{"formula": "cubic CaMoF6", "sg": "Fm-3m", "xc": "r²SCAN", "enthalpy of formation [eV atom⁻¹]": -3.28}
{"formula": "orthorhombic NaCuF3", "sg": "Pnma", "xc": "r²SCAN", "enthalpy of formation [eV atom⁻¹]": -2.32}
{"formula": "trigonal LiScZn2Sn2", "sg": "P3m1", "case": "no spin", "xc": "r²SCAN", "enthalpy of formation [eV atom⁻¹]": -0.41}
{"formula": "orthorhombic Rb2CuCl3", "sg": "Pnma", "xc": "HSEsol", "enthalpy of formation [eV atom⁻¹]": -1.63}
{"formula": "monoclinic CrVO5", "sg": "Cc", "xc": "r²SCAN+U", "enthalpy of formation [eV atom⁻¹]": -1.99}
{"formula": "SrAg2As2", "sg": "I4/mmm", "xc": "r²SCAN", "enthalpy of formation [eV atom⁻¹]": -0.53}
{"formula": "Ca2Cr2O5", "sg": "Ima2", "xc": "r²SCAN+U+rVV10", "enthalpy of formation [eV atom⁻¹]": -2.69}
{"formula": "hexagonal TaAuZn", "sg": "P63/mmc", "xc": "r²SCAN", "enthalpy of formation [eV atom⁻¹]": -0.05}